## potassium zinc plutonium telluride KZnPuTe3 in Cmcm
r²SCAN+rVV10 results
effective density of states at the valence band edge at 300 K: 6.9e+18 cm⁻³
ΔE to next VB (same spin): 0.16 eV
absolute energy difference between the majority- and minority-spin VBMs: 0.67 eV

## γ-tin nitride
DFT (r2SCAN) results
5s orbital population per Sn atom (occupied states): 0.9
barycentre of the filled part of the Sn 5s band referenced to the valence band edge Ev: -7.91 eV
5p orbital population per Sn atom (occupied states): 1.1
barycentre of the filled part of the Sn 5p band referenced to the valence band edge Ev: -3.38 eV
2p orbital population per N atom (occupied states): 4.3
barycentre of the filled part of the N 2p band referenced to the valence band edge Ev: -2.57 eV

## Sr3Co2Sn7 in Cmmm
DFT (r2SCAN) results
⟨q_Bader⟩(Sr): 1.34 e
⟨q_Bader⟩(Co): -0.50 e
⟨q_Bader⟩(Sn): -0.43 e

## strontium lanthanum palladium germanide SrLaPd5Ge2 in P4/mmm
DFT (r2SCAN) results
resistivity–mean free path product along the worst axis: 15.4 ×10⁻¹⁶ Ω m²